formula, space group, system, method, result
full-Heusler YPd₂Sn, -, under an applied pressure of 2.5 GPa, SOGGA, lowest optical phonon at the zone centre (negative if imaginary) 76.56 cm⁻¹
ordered Hf₀.₅Ti₀.₅NbN, No. 6, -, PBEsol, lowest optical phonon at the zone centre (negative if imaginary) 133.1 cm⁻¹; electron-phonon coupling constant λ 0.348; electrons' mean free path at 300 K 5.162 nm
InAlP2, P3m1, at 2 GPa, PET-OMat-S+D3(BJ) (machine-learned potential), lowest optical phonon at the zone centre (negative if imaginary) 65.47 cm⁻¹; mean lattice thermal conductivity at 300 K 32.13 W/(m K); lattice thermal conductivity across the c axis at 300 K 35.74 W/(m K); lattice thermal conductivity along the c axis at 300 K 24.90 W/(m K); mean lattice thermal conductivity at 300 K with a single isotope of each element 32.22 W/(m K)
Cd₆S₂Se₃Te, No. 156, -, r2SCAN, lowest optical phonon at the zone centre (negative if imaginary) 20.02 cm⁻¹; mean lattice thermal conductivity at 300 K 4.400 W/(m K); lattice thermal conductivity across the c axis at 300 K 4.833 W/(m K); mean lattice thermal conductivity at 300 K with a single isotope of each element 4.474 W/(m K)
ordered Na₀.₅Li₁.₅BF₅, No. 12, "(001) biaxial strain, ε = +0.5%", HISS, lowest optical phonon at the zone centre (negative if imaginary) -77.38 cm⁻¹
Sc₂ZnAl₃, No. 166, "(0001) biaxial strain, ε = -0.75%", PET-OMat-S (machine-learned potential), lowest optical phonon at the zone centre (negative if imaginary) 121.6 cm⁻¹
cobalt digermanide, No. 225, keeping the CoSi₂ lattice, MACE-MPA-0 (machine-learned potential), lowest optical phonon at the zone centre (negative if imaginary) 251.6 cm⁻¹
BaAgZn₂Ga, No. 44, -, PBEsol, lowest optical phonon at the zone centre (negative if imaginary) 36.31 cm⁻¹
NiGe, Pmmn, on the lattice of NiSi, r2SCAN, lowest optical phonon at the zone centre (negative if imaginary) 147.0 cm⁻¹
Pb₃Sn₃SeS₅, No. 8, -, PBEsol, lowest optical phonon at the zone centre (negative if imaginary) 44.70 cm⁻¹
SrRhGe₃, No. 107, under an applied pressure of 7.5 GPa, r2SCAN, lowest optical phonon at the zone centre (negative if imaginary) 112.3 cm⁻¹
C₂HgN₂S₂, No. 12, -, LDA, lowest optical phonon at the zone centre (negative if imaginary) 25.42 cm⁻¹
LiAg₂SbS₄, No. 82, -, SOGGA11, lowest optical phonon at the zone centre (negative if imaginary) 40.04 cm⁻¹
InSb3SeTe5, Pm, -, r2SCAN+D3(BJ), lowest optical phonon at the zone centre (negative if imaginary) 40.38 cm⁻¹
ordered Cs₀.₅Rb₀.₅HS, No. 6, -, PBEsol, lowest optical phonon at the zone centre (negative if imaginary) 16.46 cm⁻¹
AlIn₃N₂PAs, No. 1, -, r2SCAN, lowest optical phonon at the zone centre (negative if imaginary) 82.29 cm⁻¹